First-principles data

| crystal | space group | system | theory | remark | result |
|---|---|---|---|---|---|
| TaNi2Ga | P4/mmm | using the VNi2Ga cell parameters | LDA | - | calculated band gap Eg 0.00 eV |
| AgCu2SbSe4 | I-42m | - | PET-MAD-S 1.6 (machine-learned potential) | without LO-TO splitting | top zone-centre optical mode 208 cm⁻¹ |
| V2In | I4/mmm | - | PET-MAD-S 1.6 (machine-learned potential) | - | lowest zone-center optical phonon frequency (negative if imaginary) 173.4 cm⁻¹ |
| SrPdCd | P-6m2 | - | vdW-DF3-opt1 | doubtful | avg. Fermi velocity vF 6.320 10⁵ m/s |
| LaAg5F8 | I-4m2 | - | PET-MAD-S 1.6 (machine-learned potential) | - | E_f -2.08 eV/atom |
| TiTe2 | P63/mmc | - | PBEsol+DMFT | - | largest screened d-shell local moment in the paramagnetic phase 0.146 Bohr magnetons; largest instantaneous d-shell magnetic moment 1.544 Bohr magnetons; mass enhancement m*/m 1.146 |
| In2TeS4 | C2/m | -1.5% biaxial strain in the (001) plane | r²SCAN+D3(BJ) | - | lowest zone-center optical phonon frequency (negative if imaginary) -43.63 cm⁻¹ |
| La3PdAl3Si2 | P-62m | - | PET-OMat-S (machine-learned potential) | - | incompressibility 74 GPa |
| Sn3As4 | P-43m | - | TPSS | - | mean atomic volume 28.2 Å^3/atom |
| VTiRh6 | P4/mmm | - | r²SCAN | - | electronic DOS in a window of about ±0.2 eV centered on the Fermi energy 0.625 states/eV per atom |
| AlB2-type yttrium disilicide | - | +0.8% [0001] uniaxial strain | LDA | - | lowest zone-center optical phonon frequency (negative if imaginary) 122.1 cm⁻¹ |
| TeSe2 | R-3m | - | r²SCAN | doubtful: it includes the strain energy of another functional's geometry | E_f 0.01 eV/atom |